formula	system	method	remark	result
the reaction Mo(N(CH3)2)4* → Mo(CH3NCH2)(N(CH3)2)3* + H* on Mo(321) precovered with 5.4 Si per nm²	1.67 nm² cell	RPBE//rev-vdW-DF2	-	apparent activation barrier, referenced to the gas-phase reactant 0.99 eV
CH3CH2OH* → CH3CHOH* + H* on Ru(0001) with 1.3 2,3-dimethylbutadiene molecules per nm² preadsorbed	1.59 nm² cell, dmbd: 2,3-dimethylbutadiene	rev-vdW-DF2	this method missed its lab check on clean surfaces' barriers; any barrier to entering the layer is left out	apparent activation barrier, referenced to the gas-phase reactant 0.00 eV
N2H4* dissociation to 2 NH2* on Ir(211) pre-covered with 12.8 F atoms/nm²	1.09 nm² surface supercell	r2SCAN+rVV10//rev-vdW-DF2	the same calculation in rev-vdW-DF2 missed its lab check on clean surfaces' barriers; the layer rearranges into a higher form than its reference, and a lower one may exist; any barrier to entering the layer is left out	apparent activation barrier, referenced to the gas-phase reactant -2.19 eV
Al(C2H5)3* → Al(C2H5)2* + C2H5* over CoAl(110) terminated by Al and Co, C2H5 precoverage 4.4 nm⁻²	0.91 nm² surface supercell	RPBE//rev-vdW-DF2	the layer rearranges into a higher form than its reference, and a lower one may exist; getting through the layer probably has a higher barrier	apparent activation barrier, referenced to the gas-phase reactant 2.38 eV
dissociation SiHCl3* → SiHCl2* + Cl* on the mixed Ru/Si-terminated RuSi(110) surface (CsCl structure) precovered with 6.2 CO per nm²	0.97 nm² surface supercell	RPBE//rev-vdW-DF2	DFT didn't follow the whole path	apparent activation barrier, referenced to the gas-phase reactant 2.58 eV
dissociation of SiF4* into SiF3* and F* on the Si-terminated (112) surface of tetragonal WSi2 precovered with 14.5 Si/nm²	1.24 nm² surface supercell	optB88-vdW//rev-vdW-DF2	the same calculation in rev-vdW-DF2 missed its lab check on clean surfaces' barriers; the barrier may be far too high, as the path may not begin at the reactant's lowest pose; the search may have missed a lower arrangement of the layer; DFT didn't follow the whole path	apparent activation barrier, referenced to the gas-phase reactant 0.34 eV; ETS(covered) − ETS(clean), both relative to the gas phase -0.27 eV
reaction AlH3(N(CH3)3)* → AlH3* + N(CH3)3* on Rh(111) carrying 9.9 preadsorbed F per nm²	1.01 nm² surface supercell	optB88-vdW//rev-vdW-DF2	the same calculation in rev-vdW-DF2 missed its lab check on clean surfaces' barriers; any barrier to entering the layer is left out	apparent activation barrier, referenced to the gas-phase reactant -1.22 eV
decomposition of HBr* to Br* and H* on the (110) surface of Al3Ta, Al-terminated and precovered with 7.2 Br per nm²	1.4 nm² surface supercell	r2SCAN+rVV10//rev-vdW-DF2	the same calculation in rev-vdW-DF2 missed its lab check on clean surfaces' barriers; the layer has a lower arrangement that the search missed; the surface itself rearranges; may include a further rebuilding of the surface; any barrier to entering the layer is left out; the saddle is mainly another motion than the bond's breaking	apparent activation barrier, referenced to the gas-phase reactant 0.04 eV
the reaction Ti(N(CH3)2)2Cl2* → Ti(N(CH3)2)2Cl* + Cl* on Al-terminated γ-TiAl(110) precovered with 6.6 H per nm²	1.37 nm² cell	RPBE//rev-vdW-DF2	counts from the reactant's rearranged layer	apparent activation barrier, referenced to the gas-phase reactant -0.25 eV; ETS(covered) − ETS(clean), both relative to the gas phase -0.29 eV
Al(N(CH3)2)2(C5H5)_ads → Al(N(CH3)2)2_ads + C5H5_ads on the Al-terminated NiAl (100) surface	-	RPBE//rev-vdW-DF2	-	apparent activation barrier, referenced to the gas-phase reactant -1.27 eV
SiH2I2* → SiHI2* + H* on Ni/Si-terminated NiSi(111) with 2.6 preadsorbed PF3 per nm²	1.16 nm² surface supercell	RPBE//rev-vdW-DF2	the barrier may be too high, as the path starts above the reactants' lowest state; the layer rearranges into a higher form than its reference, and a lower one may exist; any barrier to entering the layer is left out	apparent activation barrier, referenced to the gas-phase reactant 1.46 eV
reaction Ti(N(CH3)2)3(Cp)* → Ti(cyclo[CCHCHCHCH])(N(CH3)2)3* + H* on Si/Ti-terminated C54-TiSi2(131) (axes a < b < c)	-	rev-vdW-DF2	this method missed its lab check; the barrier may be too low, as DFT didn't follow the whole path	apparent activation barrier, referenced to the gas-phase reactant -1.92 eV
reaction TiCpCl3* → Ti(cyclo[CCHCHCHCH])Cl3* + H* on Al-terminated Al3Ti(110) precovered with 5.0 C2H5 per nm²	1.4 nm² surface supercell	RPBE//rev-vdW-DF2	the layer rearranges into a higher form than its reference, and a lower one may exist	apparent activation barrier, referenced to the gas-phase reactant 4.27 eV
SiH2I2* dissociation to SiH2I* + I* on the (112) face of Si-terminated tetragonal MoSi2 carrying 4.0 PF3 per nm²	1.24 nm² surface supercell	r2SCAN+rVV10//rev-vdW-DF2	the same calculation in rev-vdW-DF2 missed its lab check on clean surfaces' barriers; the layer has a lower arrangement that the search missed; the surface itself rearranges; counts from the reactant's rearranged layer; the top may be too high, as its layer is in a higher form than the reactant's; the search may have missed a lower arrangement of the layer; any barrier to entering the layer is left out; only an estimate, as no saddle converged	apparent activation barrier, referenced to the gas-phase reactant -0.38 eV
SiCl4* → SiCl3* + Cl* on Co/Si-terminated CoSi(100) with 3.4 preadsorbed PF3 per nm²	1.17 nm² surface supercell	optB88-vdW//rev-vdW-DF2	the same calculation in rev-vdW-DF2 missed its lab check on clean surfaces' barriers; any barrier to entering the layer is left out; DFT didn't follow the whole path	apparent activation barrier, referenced to the gas-phase reactant -0.35 eV
*CH3CH2OH → *CH3CH2O + *H over Pt(111)	-	RPBE//rev-vdW-DF2	-	apparent activation barrier, referenced to the gas-phase reactant 1.00 eV
*C2H6 → *C2H5 + *H over W(110)	-	RPBE//rev-vdW-DF2	-	apparent activation barrier, referenced to the gas-phase reactant 1.06 eV
the reaction SiH3N(CH3)2* → N(CH3)2* + SiH3* on Si-terminated MnP-type RhSi(011) (axes b < a < c) precovered with 7.6 Cl per nm²	1.58 nm² cell	r2SCAN+rVV10//rev-vdW-DF2	the same calculation in rev-vdW-DF2 missed its lab check on clean surfaces' barriers; any barrier to entering the layer is left out	apparent activation barrier, referenced to the gas-phase reactant -0.61 eV
reaction AlH3(N(CH3)3)* → AlH3* + N(CH3)3* on Al-terminated RuAl(100) precovered with 2.5 (EtCp) per nm²	1.61 nm² surface supercell	RPBE//rev-vdW-DF2	the barrier may be too high, as the path starts above the reactants' lowest state; the layer rearranges into a higher form than its reference, and a lower one may exist; the search may have missed a lower arrangement of the layer; any barrier to entering the layer is left out; only an estimate, as no saddle converged	apparent activation barrier, referenced to the gas-phase reactant 0.68 eV